GGA-PBEsol run on Mo₂TiSiC₂ (P6₃/mmc, #194) finished: elastic constant C33 = 388.9 GPa, elastic constant C44 = 189.4 GPa, Poisson's ratio from the Hill-averaged bulk and shear moduli = 0.276, polycrystalline longitudinal elastic wave velocity vl = 7.953 km s⁻¹, polycrystalline shear wave velocity = 4.427 km s⁻¹, ΘD (elastic) = 649.9 K
vdW-DF3-opt2 run on BeTe (F4̄3m, #216), uniaxially strained by -0.5% along [001] finished: atomic volume = 22.1 Å^3/atom
MN15 run on BeO (P4₂/mnm, #136), uniaxially strained by +1% along [110] finished: calculated minimum vertical band gap = 10.68 eV, strain energy = 0.682 meV per atom, uniaxial tensile stress (negative in compression) = 3.293 GPa [experimental value: unstrained BeO (bromellite, P63mc): band gap 10.2 eV]
GGA-PBEsol run on SrMgAsCl (R3m) finished: calculated minimum vertical band gap = 1.458 eV
HSE run on GaAu₂BaGe (I4̄m2, #119) finished: frequency of the lowest Γ-point optical mode (negative values denote imaginary frequencies) = 55.55 1/cm
r²SCAN run on ZnLaSi (I4̄m2, #119) finished: ρ_calc = 5.747 g/cm³, average distance from each atom to its closest neighbor = 2.696 Å, a = 4.292 Å, c lattice constant = 14.58 Å, average nearest-neighbor distance at the 3-coordinate Zn site = 2.467 Å
r2SCAN+rVV10 run on VMoSe₂Te₂ (P3m1, #156) finished: a = 3.448 Å, c lattice constant = 13.48 Å, ρ_calc = 6.698 g/cm³, average distance from each atom to its closest neighbor = 2.581 Å
GGA-PBEsol run on Mg2Si (P4/nmm) finished: electronic DOS in a window of about ±0.2 eV centered on the Fermi energy = 0.294 states/eV per atom, isotropically averaged Drude plasma energy = 4.361 eV, ħω_p,ab = 4.862 eV, free-carrier plasma energy in the c direction = 3.130 eV, orientation-averaged ρλ product = 18.85 10⁻¹⁶ Ω m², (ρλ)_ab = 15.43 10⁻¹⁶ Ω m²